Calculated properties

pristine CoSi2(111) terminated by a complete Si–Co–Si triple layer, surface Co atom (bonded to 7 Si, and to Zr of the adsorbate; 0.6 Å below the adsorbate-free surface's top heavy atom; one of 3 alike) beside reacted ZrCl4 (split into Cl3Zr (on Co and Si) and Cl (on Co and Si)), coverage 0.91 per nm² by r2SCAN ΔSCF on r2SCAN+rVV10 geometries (remark: its lab check passed, but had no case like this; its calibration, in a metal, may not carry over; other products may be lower) => Co 2p3/2 core-level binding energy relative to E_F (calibrated against one experimental peak) 778.41 eV
bare Co(0001) surface, surface Co atom (bonded to 9 Co, and to C of the adsorbate; 0.1 Å above the adsorbate-free surface's top heavy atom; one of 2 alike) beside reacted CoCp2 (split into C10H8Co (on Co) and 2 × H (on Co)), coverage 1.19 per nm² by RPBE ΔSCF on r2SCAN+rVV10 geometries (remark: its lab check passed, but had no case like this; its calibration, in a metal, may not carry over; other products may be lower; about the mean of a spin-split line) => Co 2p3/2 core-level binding energy relative to E_F (calibrated against one experimental peak) 778.30 eV